Computed values

the reaction CoH(PF3)* → Co(PF3)* + H* on Co(0001) / harmonic transition-state theory on r2SCAN+rVV10//rev-vdW-DF2 (remark: the same calculation in rev-vdW-DF2 missed its lab check on barriers; a ligand is bound by another atom than usual) / log10 of the forward rate constant in s⁻¹ (200 °C): 12.7 / log10 of the forward rate constant in s⁻¹ (300 °C): 12.8 / log10 of the forward rate constant in s⁻¹ (400 °C): 12.9
the reaction CH3CH2OH* → CH3CHOH* + H* on Mo(110) precovered with 1.8 CH2CHCHCH2 per nm², 1.12 nm² cell / harmonic transition-state theory on RPBE//rev-vdW-DF2 / log10 of the forward rate constant in s⁻¹ (200 °C): 5.7 / log10 of the forward rate constant in s⁻¹ (300 °C): 6.9 / log10 of the forward rate constant in s⁻¹ (400 °C): 7.8 / log10 of the backward rate constant in s⁻¹ (300 °C, per site at unit coverages): 4.6
the reaction O2* → 2 O* on Rh(211) precovered with 16.9 O per nm², 1.07 nm² cell / harmonic transition-state theory on optB88-vdW//rev-vdW-DF2 (remark: the same calculation in rev-vdW-DF2 missed its lab check on clean surfaces' barriers; the surface itself rearranges; the layer rearranges into a higher form than its reference, and a lower one may exist; the layer has a lower arrangement that the search missed; may include a further rebuilding of the surface; the layer is metastable) / log10 of the forward rate constant in s⁻¹ (200 °C): 10.8 / log10 of the forward rate constant in s⁻¹ (300 °C): 11.2 / log10 of the forward rate constant in s⁻¹ (400 °C): 11.6
Cl atom transfer from adsorbed SiBr₃Cl to the Si-terminated (112) surface of tetragonal WSi₂, leaving SiBr₃* / harmonic transition-state theory on RPBE//rev-vdW-DF2 (remark: the reactant is unbound in this method, so this means little) / log10 of the forward rate constant in s⁻¹ (200 °C): 5.9 / log10 of the forward rate constant in s⁻¹ (300 °C): 7.2 / log10 of the forward rate constant in s⁻¹ (400 °C): 8.2
the reaction Ru(chd)(CO)3* → Ru(cyclo[CH2CHCHCHCHCH])(CO)3* + H* on Ru(0001) precovered with 7.5 CO per nm², 1.59 nm² cell, chd: 1,3-cyclohexadiene / harmonic transition-state theory on optB88-vdW//rev-vdW-DF2 (remark: the same calculation in rev-vdW-DF2 missed its lab check on clean surfaces' barriers; the barrier may be too high, as the path starts above the reactants' lowest state) / log10 of the forward rate constant in s⁻¹ (200 °C): -1.0 / log10 of the forward rate constant in s⁻¹ (300 °C): 1.6 / log10 of the forward rate constant in s⁻¹ (400 °C): 3.5 / log10 of the backward rate constant in s⁻¹ (300 °C, per site at unit coverages): 2.3 / log10 of the reaction probability per collision from the gas (300 °C, if the layer doesn't block it): 0.0
the reaction SiClI2* → SiClI* + I* on Si-terminated tetragonal MoSi2(112) / harmonic transition-state theory on RPBE//rev-vdW-DF2 / log10 of the forward rate constant in s⁻¹ (200 °C): 11.8 / log10 of the forward rate constant in s⁻¹ (300 °C): 11.9 / log10 of the forward rate constant in s⁻¹ (400 °C): 11.9 / log10 of the backward rate constant in s⁻¹ (300 °C, per site at unit coverages): 6.7
the reaction SiClF* → SiCl* + F* on Co/Si-terminated CoSi(100) / harmonic transition-state theory on optB88-vdW//rev-vdW-DF2 (remark: the same calculation in rev-vdW-DF2 missed its lab check on barriers) / log10 of the forward rate constant in s⁻¹ (200 °C): 6.1 / log10 of the forward rate constant in s⁻¹ (300 °C): 7.3 / log10 of the forward rate constant in s⁻¹ (400 °C): 8.1 / log10 of the backward rate constant in s⁻¹ (300 °C, per site at unit coverages): 8.7
bond scission in Mo(NH₂)(HF)F* to give Mo(NH₂)F* and HF* on a β-Mo₂N(001) slab terminated by Mo and N atoms / harmonic transition-state theory on optB88-vdW//rev-vdW-DF2 (remark: the same calculation in rev-vdW-DF2 missed its lab check on barriers) / log10 of the forward rate constant in s⁻¹ (200 °C): 12.0 / log10 of the forward rate constant in s⁻¹ (300 °C): 12.1 / log10 of the forward rate constant in s⁻¹ (400 °C): 12.3 / log10 of the backward rate constant in s⁻¹ (300 °C, per site at unit coverages): 12.0
AlH₃* + ScI₃* -> AlH₃I* + ScI₂* on Al/Sc-terminated Al₃Sc (111) / harmonic transition-state theory on rev-vdW-DF2 (remark: this method missed its lab check on barriers; the barrier may be too low, as DFT didn't follow the whole path) / log10 of the forward rate constant in s⁻¹ (200 °C, per site at unit coverages): -2.9 / log10 of the forward rate constant in s⁻¹ (300 °C, per site at unit coverages): -0.3 / log10 of the forward rate constant in s⁻¹ (400 °C, per site at unit coverages): 1.5
CH₂CH* dissociation to C₂H₂* + H* on Ni-terminated δ-Ni₂Si(100) (cell axes ordered b < a < c) / harmonic transition-state theory on r2SCAN+rVV10//rev-vdW-DF2 (remark: the same calculation in rev-vdW-DF2 missed its lab check on barriers) / log10 of the forward rate constant in s⁻¹ (200 °C): 3.7 / log10 of the forward rate constant in s⁻¹ (300 °C): 5.3 / log10 of the forward rate constant in s⁻¹ (400 °C): 6.5 / log10 of the backward rate constant in s⁻¹ (300 °C, per site at unit coverages): 7.2
surface step WCl₅* + Zn* → WCl₄* + ZnCl* on the (110) face of tungsten / harmonic transition-state theory on r2SCAN+rVV10//rev-vdW-DF2 (remark: the same calculation in rev-vdW-DF2 missed its lab check on barriers; only an estimate, as no saddle converged) / log10 of the forward rate constant in s⁻¹ (200 °C, per site at unit coverages): 11.1 / log10 of the forward rate constant in s⁻¹ (300 °C, per site at unit coverages): 11.3 / log10 of the forward rate constant in s⁻¹ (400 °C, per site at unit coverages): 11.5 / log10 of the backward rate constant in s⁻¹ (300 °C, per site at unit coverages): 7.8
*SiFI₂ → *SiI₂ + *F on TaSi₂(101̄2) (Si-terminated) / harmonic transition-state theory on optB88-vdW//rev-vdW-DF2 (remark: the same calculation in rev-vdW-DF2 missed its lab check on barriers) / log10 of the forward rate constant in s⁻¹ (200 °C): 6.6 / log10 of the forward rate constant in s⁻¹ (300 °C): 7.7 / log10 of the forward rate constant in s⁻¹ (400 °C): 8.4 / log10 of the backward rate constant in s⁻¹ (300 °C, per site at unit coverages): 10.0
the reaction SiH3F* → SiH2F* + H* on Si-terminated IrSi(011) (axes b < a < c) / harmonic transition-state theory on r2SCAN+rVV10//rev-vdW-DF2 (remark: the same calculation in rev-vdW-DF2 missed its lab check on barriers; it probably has a faster way to split; DFT didn't follow the whole path; the saddle is mainly another motion than the bond's breaking) / log10 of the forward rate constant in s⁻¹ (200 °C): 11.9 / log10 of the forward rate constant in s⁻¹ (300 °C): 12.0 / log10 of the forward rate constant in s⁻¹ (400 °C): 12.0 / log10 of the backward rate constant in s⁻¹ (300 °C, per site at unit coverages): -4.2 / log10 of the reaction probability per collision from the gas (300 °C): -0.3
surface reaction CH₃NCH_ads → CH₃NC_ads + H_ads on single-crystal Cu(111) / harmonic transition-state theory on r2SCAN+rVV10//rev-vdW-DF2 (remark: the same calculation in rev-vdW-DF2 missed its lab check on barriers) / log10 of the forward rate constant in s⁻¹ (200 °C): 4.9 / log10 of the forward rate constant in s⁻¹ (300 °C): 6.5 / log10 of the forward rate constant in s⁻¹ (400 °C): 7.6 / log10 of the backward rate constant in s⁻¹ (300 °C, per site at unit coverages): 4.7
the reaction SiFI2* → SiFI* + I* on Si-terminated CoSi2(111) / harmonic transition-state theory on r2SCAN+rVV10//rev-vdW-DF2 (remark: the same calculation in rev-vdW-DF2 missed its lab check on barriers) / log10 of the forward rate constant in s⁻¹ (200 °C): 13.0 / log10 of the forward rate constant in s⁻¹ (300 °C): 12.9 / log10 of the forward rate constant in s⁻¹ (400 °C): 12.8 / log10 of the backward rate constant in s⁻¹ (300 °C, per site at unit coverages): 8.3
BBB(ads) → B2(ads) + B(ads) on Si-terminated C54-phase TiSi₂(111) / harmonic transition-state theory on rev-vdW-DF2 (remark: this method missed its lab check on barriers; the surface itself rearranges; only an estimate, as no saddle converged) / log10 of the forward rate constant in s⁻¹ (200 °C): 6.1 / log10 of the forward rate constant in s⁻¹ (300 °C): 7.3 / log10 of the forward rate constant in s⁻¹ (400 °C): 8.2 / log10 of the backward rate constant in s⁻¹ (300 °C, per site at unit coverages): 5.6
CH₃CH(C)NCHCNCCH* fragmentation step giving CH₃CH(C)NCHCNC* + CH* on an Ni(111) slab / harmonic transition-state theory on rev-vdW-DF2 (remark: this method missed its lab check on barriers; the saddle has no imaginary mode on a rigid slab; the surface itself rearranges) / log10 of the forward rate constant in s⁻¹ (200 °C): 3.8 / log10 of the forward rate constant in s⁻¹ (300 °C): 5.3 / log10 of the forward rate constant in s⁻¹ (400 °C): 6.4 / log10 of the backward rate constant in s⁻¹ (300 °C, per site at unit coverages): 2.9
H transfer to the surface, SiH₃OC(CH₃)(CHC(CH₃)(O))* → SiH₂OC(CH₃)(CHC(CH₃)(O))* + H*, on Ir(111) / harmonic transition-state theory on RPBE//rev-vdW-DF2 (remark: a lower, chelated state may have been missed; the barrier may be far too high, as the path may not begin at the reactant's lowest pose; it probably has a faster way to split; no saddle was found on the path; further bonds break past the saddle; the reactant is unbound in this method, so this means little) / log10 of the forward rate constant in s⁻¹ (200 °C): 13.0 / log10 of the forward rate constant in s⁻¹ (300 °C): 13.1 / log10 of the forward rate constant in s⁻¹ (400 °C): 13.1
elementary step SiF₃N(CH₃)₂* → N(CH₃)₂* + SiF₃* on Si-terminated PtSi(011) (b < a < c setting) / harmonic transition-state theory on r2SCAN+rVV10//rev-vdW-DF2 (remark: the same calculation in rev-vdW-DF2 missed its lab check on barriers) / log10 of the forward rate constant in s⁻¹ (200 °C): 8.7 / log10 of the forward rate constant in s⁻¹ (300 °C): 9.3 / log10 of the forward rate constant in s⁻¹ (400 °C): 9.7 / log10 of the backward rate constant in s⁻¹ (300 °C, per site at unit coverages): -0.1 / log10 of the reaction probability per collision from the gas (300 °C): -0.3
reaction acac* → CH3C(O)CC(CH3)O* + H* on Ru/Si-terminated CsCl-type RuSi(110), acac: acetylacetonate / harmonic transition-state theory on optB88-vdW//rev-vdW-DF2 (remark: the same calculation in rev-vdW-DF2 missed its lab check on barriers) / log10 of the forward rate constant in s⁻¹ (200 °C): 8.2 / log10 of the forward rate constant in s⁻¹ (300 °C): 9.2 / log10 of the forward rate constant in s⁻¹ (400 °C): 9.9 / log10 of the backward rate constant in s⁻¹ (300 °C, per site at unit coverages): 6.4
*CH₃C(CH₂)CH₂ → *CH₃C(CH)CH₂ + *H on RuAl(100) (Al-terminated) / harmonic transition-state theory on RPBE//rev-vdW-DF2 / log10 of the forward rate constant in s⁻¹ (200 °C): -0.8 / log10 of the forward rate constant in s⁻¹ (300 °C): 1.7 / log10 of the forward rate constant in s⁻¹ (400 °C): 3.4 / log10 of the backward rate constant in s⁻¹ (300 °C, per site at unit coverages): 6.5
the reaction SiCl3CH3* → CH3* + SiCl3* on Si-terminated HfSi(210) (axes b < c < a) / harmonic transition-state theory on optB88-vdW//rev-vdW-DF2 (remark: the same calculation in rev-vdW-DF2 missed its lab check on barriers; only an estimate, as no saddle converged) / log10 of the forward rate constant in s⁻¹ (200 °C): 2.3 / log10 of the forward rate constant in s⁻¹ (300 °C): 3.9 / log10 of the forward rate constant in s⁻¹ (400 °C): 5.0 / log10 of the backward rate constant in s⁻¹ (300 °C, per site at unit coverages): -1.0 / log10 of the reaction probability per collision from the gas (300 °C): -5.8
reaction AlCpCl* → AlCl* + (Cp)* on Al/Ir-terminated IrAl(110) / harmonic transition-state theory on RPBE//rev-vdW-DF2 / log10 of the forward rate constant in s⁻¹ (200 °C): 9.6 / log10 of the forward rate constant in s⁻¹ (300 °C): 10.3 / log10 of the forward rate constant in s⁻¹ (400 °C): 10.8 / log10 of the backward rate constant in s⁻¹ (300 °C, per site at unit coverages): 9.8
CH₂NH(ads) → CH₂N(ads) + H(ads) on TiN(100) with mixed N/Ti termination / harmonic transition-state theory on r2SCAN+rVV10//rev-vdW-DF2 (remark: the same calculation in rev-vdW-DF2 missed its lab check on barriers) / log10 of the forward rate constant in s⁻¹ (200 °C): 2.5 / log10 of the forward rate constant in s⁻¹ (300 °C): 4.3 / log10 of the forward rate constant in s⁻¹ (400 °C): 5.6 / log10 of the backward rate constant in s⁻¹ (300 °C, per site at unit coverages): 6.7 / log10 of the reaction probability per collision from the gas (300 °C): -2.6
the reaction SiI3OCH(CH2N(CH3)2)(CH3)* → dmap* + SiI3* on Si-terminated NiSi2(111), dmap: 1-dimethylamino-2-propoxide / harmonic transition-state theory on optB88-vdW//rev-vdW-DF2 (remark: the same calculation in rev-vdW-DF2 missed its lab check on barriers; only an estimate, as no saddle converged) / log10 of the forward rate constant in s⁻¹ (200 °C): 12.1 / log10 of the forward rate constant in s⁻¹ (300 °C): 12.3 / log10 of the forward rate constant in s⁻¹ (400 °C): 12.4 / log10 of the backward rate constant in s⁻¹ (300 °C, per site at unit coverages): 3.0 / log10 of the reaction probability per collision from the gas (300 °C): 0.0
elementary step *Ni(tmeda)Cl₂ + *Al(C₂H₅)₃ → *Ni(tmeda)Cl + *Al(C₂H₅)₃Cl on NiAl(110) (Al/Ni-terminated), tmeda: tetramethylethylenediamine / harmonic transition-state theory on r2SCAN+rVV10//rev-vdW-DF2 (remark: the same calculation in rev-vdW-DF2 missed its lab check on barriers; only an estimate, as no saddle converged; further bonds break past the saddle) / log10 of the forward rate constant in s⁻¹ (200 °C, per site at unit coverages): 5.6 / log10 of the forward rate constant in s⁻¹ (300 °C, per site at unit coverages): 6.7 / log10 of the forward rate constant in s⁻¹ (400 °C, per site at unit coverages): 7.5 / log10 of the backward rate constant in s⁻¹ (300 °C, per site at unit coverages): 4.0
CH₃CH(CH₂)CH₃ transfer from adsorbed Ti(CH₃CH(CH₂)CH₃)I3 to the Al-terminated Al₃Ti(110) surface to leave adsorbed TiI₃ / harmonic transition-state theory on r2SCAN+rVV10//rev-vdW-DF2 (remark: the same calculation in rev-vdW-DF2 missed its lab check on barriers; may include the slab's own magnetism; the program warned about an electronic state) / log10 of the forward rate constant in s⁻¹ (200 °C): 8.3 / log10 of the forward rate constant in s⁻¹ (300 °C): 9.1 / log10 of the forward rate constant in s⁻¹ (400 °C): 9.6 / log10 of the backward rate constant in s⁻¹ (300 °C, per site at unit coverages): 7.9